Calculated properties

orthorhombic ClF3 (space group Pnma) was studied in r2SCAN+rVV10 shifted to the HSE06 gap, where its refractive index for 589 nm light polarised parallel to the a-axis equals 1.48, its nb(589 nm) equals 1.95 and its c-axis refractive index at 589 nm equals 1.55.
TlCoScCl6 (space group C2) was studied in r2SCAN+U+rVV10 shifted to the HSE06 gap, where its principal refractive index at 589 nm (4° from a) equals 1.89, its nb(589 nm) equals 1.90 and its index of refraction at 589 nm almost perpendicular to the ab-plane equals 1.91.
Within r2SCAN+rVV10 shifted to the HSE06 gap, C28H30O2S2 (space group P-1) is found to have a refractive index n at 31° from [010] (λ = 589 nm) of 1.61, a refractive index (589 nm, 36° from c) of 2.04 and a principal refractive index at 589 nm (54° from a) of 2.39.
Within r2SCAN+U shifted to the HSE06 gap, LiWO3 (space group C2/m) is found to have a refractive index (589 nm, 42° from c) of 2.03, a principal refractive index at 589 nm (21° from a) of 2.48 and a nb(589 nm) of 2.96.
Within r2SCAN+rVV10 shifted to the HSE06 gap, monoclinic Tl2(SH)Cl (space group P21/m) is found to have a refractive index (589 nm, 25° from c) of 2.46, a principal refractive index at 589 nm (47° from a) of 2.62 and a nb(589 nm) of 2.78.
Within r2SCAN+U shifted to the HSE06 gap, tetragonal Mg14CoVO16 (space group P4/mmm) is found to have a refractive index for 589 nm light polarised normal to the c axis of 1.76 and a c-axis refractive index at 589 nm of 1.77.
triclinic C17H8Fe2O5 (space group P-1) was studied in r2SCAN+rVV10 shifted to the HSE06 gap, where its refractive index n at 22° from [010] (λ = 589 nm) equals 1.97, its refractive index (589 nm, 20° from c) equals 2.08 and its principal refractive index at 589 nm (43° from a) equals 2.29.
Within r2SCAN shifted to the HSE06 gap, monoclinic Sc2(TeO3)3 (space group P21/c) is found to have a refractive index (589 nm, 6° from c) of 2.00, a refractive index at 589 nm nearly normal to the bc plane of 2.07 and a nb(589 nm) of 2.07.
trigonal Ba3SrGe2O8 (space group P-3m1) was studied in r2SCAN shifted to the HSE06 gap, where its refractive index for 589 nm light polarised normal to the c axis equals 1.81 and its c-axis refractive index at 589 nm equals 1.88.
monoclinic AgZnGaSe3 (space group Cm) was studied in r2SCAN+rVV10 shifted to the HSE06 gap, where its nb(589 nm) equals 2.67, its principal refractive index at 589 nm (14° from a) equals 2.90 and its refractive index (589 nm, 12° from c) equals 2.98.
monoclinic KTi2Cl7 (space group P21/m) was studied in r2SCAN+U+rVV10 shifted to the HSE06 gap, where its principal refractive index at 589 nm (30° from a) equals 1.83, its refractive index (589 nm, 31° from c) equals 1.95 and its nb(589 nm) equals 1.97.
trigonal BaCo2(PO4)2 (space group P-3) was studied in r2SCAN+U shifted to the HSE06 gap, where its refractive index for 589 nm light polarised normal to the c axis equals 1.63 and its c-axis refractive index at 589 nm equals 1.64.
Within r2SCAN shifted to the HSE06 gap + SOC, orthorhombic Sr5GeBi2 (space group Pnma) is found to have a refractive index for 589 nm light polarised parallel to the a-axis of 3.81, a nb(589 nm) of 3.67 and a c-axis refractive index at 589 nm of 3.62.
CdZnO2 (space group Pmn21) was studied in r2SCAN shifted to the HSE06 gap, where its refractive index for 589 nm light polarised parallel to the a-axis equals 2.22, its nb(589 nm) equals 2.26 and its c-axis refractive index at 589 nm equals 2.21.
orthorhombic MnOF (space group Imma) was studied in r2SCAN+U shifted to the HSE06 gap, where its refractive index for 589 nm light polarised parallel to the a-axis equals 2.21, its nb(589 nm) equals 1.59 and its c-axis refractive index at 589 nm equals 1.97.
Within r2SCAN+rVV10 shifted to the HSE06 gap, monoclinic K2Y2PuS6 (space group C2/m) is found to have an index of refraction at 589 nm almost perpendicular to the ab-plane of 2.09, a principal refractive index at 589 nm (27° from a) of 2.36 and a refractive index n at 27° from [010] (λ = 589 nm) of 2.49.
monoclinic InBr2Cl (space group C2) was studied in r2SCAN+rVV10 shifted to the HSE06 gap, where its refractive index (589 nm, 15° from c) equals 1.97, its principal refractive index at 589 nm (33° from a) equals 2.00 and its nb(589 nm) equals 2.01.
Within r2SCAN+rVV10 shifted to the HSE06 gap, triclinic C5H7N5O6 (space group P-1) is found to have a principal refractive index at 589 nm (54° from a) of 1.45, a refractive index n at 24° from [010] (λ = 589 nm) of 1.94 and a refractive index (589 nm, 31° from c) of 1.98.
Within r2SCAN shifted to the HSE06 gap, tetragonal SrGe2P2 (space group P42mc) is found to have a refractive index for 589 nm light polarised normal to the c axis of 4.18 and a c-axis refractive index at 589 nm of 3.86.
tetragonal FeIn2Se4 (space group I-42m) was studied in r2SCAN+rVV10 shifted to the HSE06 gap, where its refractive index for 589 nm light polarised normal to the c axis equals 2.72 and its c-axis refractive index at 589 nm equals 2.79.
Within r2SCAN+rVV10 shifted to the HSE06 gap, KPt2Te3 (space group R-3m) is found to have a refractive index for 589 nm light polarised normal to the c axis of 4.75 and a c-axis refractive index at 589 nm of 3.09.
triclinic Gd2GeO4(CO3) (space group P-1) was studied in r2SCAN shifted to the HSE06 gap, where its refractive index (589 nm, 11° from c) equals 1.79, its refractive index n at 25° from [010] (λ = 589 nm) equals 1.85 and its principal refractive index at 589 nm (38° from a) equals 1.87.
Within r2SCAN shifted to the HSE06 gap, monoclinic CeZrN2Te (space group P21/m) is found to have a nb(589 nm) of 3.63, a principal refractive index at 589 nm (9° from a) of 3.63 and an index of refraction at 589 nm almost perpendicular to the ab-plane of 4.12.
trigonal Ac3PaP2N8 (space group P-3m1) was studied in r2SCAN shifted to the HSE06 gap, where its refractive index for 589 nm light polarised normal to the c axis equals 2.57 and its c-axis refractive index at 589 nm equals 2.63.
hexagonal Cs2RbAs (space group P63/mmc) was studied in r2SCAN+rVV10 shifted to the HSE06 gap, where its refractive index for 589 nm light polarised normal to the c axis equals 2.17 and its c-axis refractive index at 589 nm equals 2.70.
Within r2SCAN shifted to the HSE06 gap, Na2Pb2Ge2O7 (space group P-3) is found to have a refractive index for 589 nm light polarised normal to the c axis of 2.03 and a c-axis refractive index at 589 nm of 1.95.
monoclinic Ba6RhP2Cl3 (space group C2/m) was studied in r2SCAN+rVV10 shifted to the HSE06 gap, where its index of refraction at 589 nm for light polarized perpendicular to the ab-plane equals 3.26, its refractive index for 589 nm light polarised parallel to the a-axis equals 3.67 and its nb(589 nm) equals 3.84.
Within r2SCAN+U shifted to the HSE06 gap, trigonal BaCrSbO6 (space group P312) is found to have a refractive index for 589 nm light polarised normal to the c axis of 2.25 and a c-axis refractive index at 589 nm of 2.16.
Within r2SCAN+rVV10 shifted to the HSE06 gap, monoclinic C14H15ClN2 (space group P21) is found to have a principal refractive index at 589 nm (31° from a) of 1.65, a nb(589 nm) of 1.72 and a refractive index (589 nm, 38° from c) of 1.84.
monoclinic InCrF4 (space group C2/m) was studied in r2SCAN+U+rVV10 shifted to the HSE06 gap, where its principal refractive index at 589 nm (47° from a) equals 1.82, its refractive index (589 nm, 37° from c) equals 1.88 and its nb(589 nm) equals 2.20.
Within r2SCAN shifted to the HSE06 gap, trigonal Ba3CaGe2O8 (space group P-3m1) is found to have a refractive index for 589 nm light polarised normal to the c axis of 1.82 and a c-axis refractive index at 589 nm of 1.88.
Within r2SCAN+U shifted to the HSE06 gap, triclinic Cu3Mn2F12·12H2O (space group P-1) is found to have a refractive index n at 30° from [010] (λ = 589 nm) of 1.49, a refractive index (589 nm, 31° from c) of 1.50 and a principal refractive index at 589 nm (5° from a) of 1.57.